Calculated properties

| Formula | System | Method | Remark | Result |
|---|---|---|---|---|
| α-cristobalite SiO2(101) with 4.9 single silanols per nm² | Si atom (in a molecule with no bond to the surface; bonded to N and 3 C) of intact adsorbed SiMe3(NEt2), coverage 0.61 per nm² | HSE06 ΔSCF on r2SCAN+rVV10 geometries | its lab check passed, but had no case like this | Si 2p3/2 XPS binding energy referred to the vacuum level of the surface before adsorption and calibrated to a single measured peak 105.97 eV; EB(Si 2p3/2) − EB(substrate Si 2p3/2) -2.72 eV |
| p(2×2) asymmetric-dimer reconstruction of clean Si(100) | surface Si atom (bonded to 3 Si, and to Al of the adsorbate; 0.1 Å below the adsorbate-free surface's top heavy atom; one of 2 alike) beside reacted AlHMe2 (split into CH4Al (on Si) and CH3 (on Si)), adsorbed at a surface density of 0.85 × 10¹⁴ per cm² | r2SCAN ΔSCF on r2SCAN+rVV10 geometries | its lab check passed, but had no case like this; other products may be lower | Si 2p3/2 XPS binding energy referred to the vacuum level of the surface before adsorption and calibrated to a single measured peak 104.00 eV; EB(Si 2p3/2) − EB(substrate Si 2p3/2) -0.24 eV; initial-state component of the Si 2p3/2 binding energy shift with respect to the substrate line -0.16 eV; final-state component of the Si 2p3/2 CLS (referenced to the substrate line) -0.08 eV |